DFT results

Formula & Space group & Case & Theory & Remark & Energy relative to the rocksalt structure [meV/atom] \\
\hline
BaO & P4₂/mnm & - & DFT (PBEsol) & - & 70.65 \\
SrO & P6₃/mmc & initially wurtzite & hybrid DFT (HSE06) & doubtful: it includes the strain energy of another functional's geometry & 63.70 \\
RbCl & P6₃/mmc & - & BLYP & - & 31.23 \\
alpha-SnTe & - & - & MS1 & - & -0.68 \\
RbI & F4̄3m & - & DFT (LDA) & - & 166.5 \\
CaO & Cmcm & - & MACE-MPA-0+D3(BJ) (machine-learned potential) & - & 100.3 \\
TiN & P6₃/mmc & atoms initially in the NiAs-type arrangement & RPA@r2SCAN & - & 237.9 \\
SrTe & P6₃/mmc & - & DFT (r2SCAN) & - & 63.38 \\
CsCl-type MgO & - & - & DFT (r2SCAN) & - & 810.5 \\